Calculated properties

| Crystal | Symmetry | Method | Formation enthalpy [eV per atom] | lab value |
|---|---|---|---|---|
| tetragonal NaLi5Co8Al10 | P4mm, no. 99 | PBEsol | -0.41 | - |
| tetragonal Ta2Se | P4/nmm, no. 129 | r²SCAN+rVV10 | -0.54 | - |
| monoclinic Be2GaAlSbAsTe2 | P21, no. 4 | r²SCAN+rVV10 | -0.38 | - |
| monoclinic RhPtB2 | C2/m, no. 12 | r2SCAN | -0.16 | - |
| trigonal HfTi5C4N2 | P3m1, no. 156 | r2SCAN | -1.32 | - |
| orthorhombic Zr2Nb3AlGeSi2 | Pnma, no. 62 | r2SCAN | -0.78 | - |
| Zr5N6F2 | R-3m | r²SCAN+rVV10 | -2.28 | - |
| tetragonal TiMoAl2 | P4/mmm, no. 123 | r2SCAN | -0.35 | - |
| tetragonal WPtAg | P4/nmm, no. 129 | r2SCAN | -0.12 | - |
| tetragonal GaAlSb2 | P-4m2, no. 115 | r²SCAN+rVV10 | -0.22 | - |
| BaHgSe2 | Pca21 | r²SCAN+rVV10 | -1.33 | - |
| Cs2WO(O2)F4 | P-1 | r²SCAN+rVV10 | -2.59 | - |
| tetragonal CO2 (carbon dioxide) | P42/mnm, no. 136 | r²SCAN+rVV10 | -1.38 | - |
| Ag15AuHg3In5 | P-3m1 | r2SCAN | -0.02 | - |
| orthorhombic CsAg2I3 | Pnma, no. 62 | r²SCAN+rVV10 | -0.79 | - |
| monoclinic Cs4Ga3BTe8 | Cc, no. 9 | r²SCAN+rVV10 | -0.76 | - |
| alpha-tellurium dioxide | - | r²SCAN+rVV10 | -1.12 | formation enthalpy = -77.69 kcal/mol, or -1.123 eV/atom (298 K) |
| Chevrel-phase MgMo3Se4 | P-1, no. 2 | r²SCAN+rVV10 | -0.77 | - |
| hexagonal Ba7Ga3 | P63mc, no. 186 | r²SCAN+rVV10 | -0.24 | - |
| ScIn7Ge7O24(CO4) | P1 | r2SCAN | -1.88 | - |
| tetragonal BaSrTh2Sc4Pt2Ge2N2 | P4/nmm, no. 129 | r2SCAN | -1.29 | - |
| monoclinic Cd4(SH)S3Cl | P21/m, no. 11 | r²SCAN+rVV10 | -0.77 | - |
| inverse spinel magnesium orthostannate | Imma, no. 74 | r2SCAN | -2.50 | - |
| rhombohedral MgCrO4 (magnesium chromate) | R-3c, no. 167 | r²SCAN0 | -1.96 | MgCrO4 (phase not stated): formation enthalpy = -318.3 kcal/mol |